DFT results

Nb2CrRh [P4/mmm] | r²SCAN | width of the hyperbolic region: 0.00 eV | ⟨ε2^inter⟩ (800–2500 nm): 49